triclinic C₁₁H₂₄BrNO₂ (P1̄, No. 2); r2SCAN+rVV10; enthalpy of formation -0.3 eV atom⁻¹